Simulation summary

optB86b-vdW run on 180°-twisted (antiparallel) CaI2 bilayer whose stacking slides from AbC AcB to AbC BaC, sites lettered from the bottom, anions in capitals (remark: not checked against measurements; sensitive to the choice of valence shells) finished: formation energy of a shear domain wall within the FK model = 0.385 eV/nm, EDW (tensile wall, FK model) = 0.611 eV/nm, domain wall width w_tensile (FK model) = 4.54 nm
optB86b-vdW run on a bilayer of α-In2Se3-type In2S3 (fourfold side up) on α-In2Se3-type In2S3 (fourfold side down) sliding from AbBcA BaCcB to AbBcA CbAaC stacking, at -2% biaxial strain, sites lettered from the bottom, anions in capitals (remark: not checked against measurements; a layer's own planes slip at some shifts, so it may keep its form only by symmetry) finished: formation energy of a shear domain wall within the FK model = 0.662 eV/nm, EDW (tensile wall, FK model) = 1.245 eV/nm, domain wall width w_tensile (FK model) = 6.50 nm
r2SCAN+rVV10 run on bilayer of GaSe-type GaInTe2 (Te-Ga-In-Te from the bottom) on GaSe-type GaInTe2 (Te-In-Ga-Te from the bottom) sliding from AbbA BccB to AbbA CaaC stacking, sites lettered from the bottom, anions in capitals (remark: not checked against measurements) finished: formation energy of a shear domain wall within the FK model = 0.691 eV/nm, EDW (tensile wall, FK model) = 1.134 eV/nm, domain wall width w_tensile (FK model) = 6.07 nm
DFT (LDA) run on a parallel bilayer of MoSi2N4 sliding from AbBcBbA BcCaCcB to AbBcBbA CaAbAaC stacking, at -4% biaxial strain, sites lettered from the bottom, anions in capitals (remark: not checked against measurements) finished: formation energy of a shear domain wall within the FK model = 1.248 eV/nm, EDW (tensile wall, FK model) = 2.192 eV/nm, domain wall width w_tensile (FK model) = 16.77 nm